Computed values

When PtCu (Pm-3m) is calculated with vdW-DF3-opt1 (remark: doubtful: it includes the strain energy of another functional's geometry), the ΔHf is -0.09 eV/atom.
When Ni₄PtMn (Cmmm, orthorhombic) is calculated with DFT (PBEsol), the ΔHf is -0.11 eV/atom.
We ran MS-PBEl on Sn₅Ga₃ (Pmmm, orthorhombic) (remark: doubtful: it includes the strain energy of another functional's geometry) and found that its ΔHf is 0.04 eV/atom.
We ran DFT (PBEsol) on BiCu₃ (I4/mmm, tetragonal) and found that its ΔHf is 0.26 eV/atom.
We ran MACE-MPA-0 (machine-learned potential) on AlNiGe (F-43m, cubic) and found that its ΔHf is -0.42 eV/atom.
When VCo4Ga3 (Cmmm) (Cmmm order with 42% unlike pairs) is calculated with r2SCAN+rVV10 (remark: doubtful: it includes the strain energy of another functional's geometry), the ΔHf is -0.26 eV/atom.
We ran DFT (PBEsol) on PtPdCdGe₂ (I-4m2, tetragonal) and found that its ΔHf is -0.23 eV/atom.
When Ga₂AuPtLa (P4/nmm, tetragonal) is calculated with DFT (LDA) (remark: doubtful: it includes the strain energy of another functional's geometry), the ΔHf is -0.88 eV/atom.
When Ga₃CdCa (I-4m2, tetragonal) is calculated with DFT (PBEsol), the ΔHf is -0.36 eV/atom.
We ran DFT (PBEsol) on Co₂Zr₃Sc₂ (C2/m, monoclinic) and found that its ΔHf is -0.24 eV/atom.
We ran vdW-DF2 on Sc4IrCu3 (P4/mmm) and found that its ΔHf is -0.56 eV/atom.
When FeHf₂Si (Cmcm, orthorhombic) is calculated with hybrid DFT (HSE06) (remark: doubtful: it includes the strain energy of another functional's geometry), the ΔHf is -0.42 eV/atom.